Computed values

- Br4 F2 Rb2 Ta1(110) slab (C2/m, No. 12), 5.9-Å-thick slab: hybrid DFT (HSE06) (remark: doubtful: it includes the strain energy of another functional's geometry) surface energy σ 0.04 J/m^2
- Al3 Co1 Cu1 Ni1(110) slab (P4mm, No. 99), 6.1-Å-thick slab: DFT-PBEsol (remark: doubtful) largest on-site spin moment 0.386 Bohr magnetons